{"compound": "loss of one H atom from adsorbed CH3NCH2 to the Cu(111) surface, leaving CH2NCH2* and H*", "method": "non-spin-polarized r2SCAN+rVV10//rev-vdW-DF2", "remark": "the same calculation in rev-vdW-DF2 missed its lab check; these minima needn't be the lowest", "forward activation energy from the local minimum immediately preceding the transition state [eV]": 0.982, "activation energy for the back reaction from the local minimum just after the saddle point [eV]": 0.552}
{"compound": "reaction cyclo[CCHCHCHCH]* → cyclo[CCCHCHCH]* + H* on Al3Ta(110)", "method": "non-spin-polarized r2SCAN+rVV10//rev-vdW-DF2", "remark": "the same calculation in rev-vdW-DF2 missed its lab check; these minima needn't be the lowest", "forward activation energy from the local minimum immediately preceding the transition state [eV]": 1.238, "activation energy for the back reaction from the local minimum just after the saddle point [eV]": 0.274}
{"compound": "reaction RuH(PF3)* → Ru(PF3)* + H* on CsCl-type RuSi(110)", "method": "non-spin-polarized r2SCAN+rVV10//rev-vdW-DF2", "remark": "the same calculation in rev-vdW-DF2 missed its lab check; these minima needn't be the lowest", "forward activation energy from the local minimum immediately preceding the transition state [eV]": 0.692, "activation energy for the back reaction from the local minimum just after the saddle point [eV]": 0.112}
{"compound": "the reaction cyclo[C(C)CCHCHCH]* → cyclo[CCCHCHCH]* + C* on NiAl(110)", "method": "non-spin-polarized r2SCAN+rVV10//rev-vdW-DF2 in VASP", "remark": "the same calculation in rev-vdW-DF2 missed its lab check; these minima needn't be the lowest", "forward activation energy from the local minimum immediately preceding the transition state [eV]": 0.884, "activation energy for the back reaction from the local minimum just after the saddle point [eV]": 0.314}
{"compound": "the reaction CNH* → NH* + C* on Ru(10-11)", "method": "non-spin-polarized r2SCAN+rVV10//rev-vdW-DF2 in VASP", "remark": "the same calculation in rev-vdW-DF2 missed its lab check; these minima needn't be the lowest", "forward activation energy from the local minimum immediately preceding the transition state [eV]": 0.634, "activation energy for the back reaction from the local minimum just after the saddle point [eV]": 1.016}
{"compound": "loss of one H atom from adsorbed CF3CHO to the Ir(111) surface, leaving CF3CO* and H*", "method": "non-spin-polarized r2SCAN+rVV10//rev-vdW-DF2", "remark": "the same calculation in rev-vdW-DF2 missed its lab check; these minima needn't be the lowest", "forward activation energy from the local minimum immediately preceding the transition state [eV]": 0.152, "activation energy for the back reaction from the local minimum just after the saddle point [eV]": 0.745}
{"compound": "loss of one Cl atom from adsorbed Mo(CH3)Cl to the Mo(321) surface, leaving Mo(CH3)* and Cl*", "method": "non-spin-polarized r2SCAN+rVV10//rev-vdW-DF2", "remark": "the same calculation in rev-vdW-DF2 missed its lab check; these minima needn't be the lowest", "forward activation energy from the local minimum immediately preceding the transition state [eV]": 0.057, "activation energy for the back reaction from the local minimum just after the saddle point [eV]": 0.060}
{"compound": "the reaction RhCl2* → RhCl* + Cl* on RhAl(110)", "method": "non-spin-polarized r2SCAN+rVV10//rev-vdW-DF2", "remark": "the same calculation in rev-vdW-DF2 missed its lab check; these minima needn't be the lowest", "forward activation energy from the local minimum immediately preceding the transition state [eV]": 0.355, "activation energy for the back reaction from the local minimum just after the saddle point [eV]": 0.062}
{"compound": "SiCl3F(ads) → SiCl3(ads) + F(ads) on NbSi2(10-12)", "method": "non-spin-polarized r2SCAN+rVV10//rev-vdW-DF2 in VASP", "remark": "the same calculation in rev-vdW-DF2 missed its lab check; these minima needn't be the lowest", "forward activation energy from the local minimum immediately preceding the transition state [eV]": 0.592, "activation energy for the back reaction from the local minimum just after the saddle point [eV]": 0.417}
{"compound": "CHC(ads) → C2(ads) + H(ads) on Al3Sc(111)", "method": "non-spin-polarized r2SCAN+rVV10//rev-vdW-DF2", "remark": "the same calculation in rev-vdW-DF2 missed its lab check; these minima needn't be the lowest", "forward activation energy from the local minimum immediately preceding the transition state [eV]": 0.794, "activation energy for the back reaction from the local minimum just after the saddle point [eV]": 1.033}
{"compound": "step with initial state SiC* and final state C* + Si* on Rh (111)", "method": "non-spin-polarized r2SCAN+rVV10//rev-vdW-DF2 in VASP", "remark": "the same calculation in rev-vdW-DF2 missed its lab check; these minima needn't be the lowest", "forward activation energy from the local minimum immediately preceding the transition state [eV]": 0.219, "activation energy for the back reaction from the local minimum just after the saddle point [eV]": 0.530}
{"compound": "HCO(ads) → CH(ads) + O(ads) on IrAl(110)", "method": "non-spin-polarized r2SCAN+rVV10//rev-vdW-DF2", "remark": "the same calculation in rev-vdW-DF2 missed its lab check; these minima needn't be the lowest", "forward activation energy from the local minimum immediately preceding the transition state [eV]": 1.104, "activation energy for the back reaction from the local minimum just after the saddle point [eV]": 0.956}
{"compound": "CH3CH2CHC(ads) → CH3CHCHC(ads) + H(ads) on TiSi(210)", "method": "non-spin-polarized r2SCAN+rVV10//rev-vdW-DF2", "remark": "the same calculation in rev-vdW-DF2 missed its lab check; these minima needn't be the lowest", "forward activation energy from the local minimum immediately preceding the transition state [eV]": 0.362, "activation energy for the back reaction from the local minimum just after the saddle point [eV]": 0.037}
{"compound": "loss of one H atom from adsorbed CH2NH2 to the W(110) surface, leaving CHNH2* and H*", "method": "non-spin-polarized r2SCAN+rVV10//rev-vdW-DF2", "remark": "the same calculation in rev-vdW-DF2 missed its lab check; these minima needn't be the lowest", "forward activation energy from the local minimum immediately preceding the transition state [eV]": 0.556, "activation energy for the back reaction from the local minimum just after the saddle point [eV]": 1.061}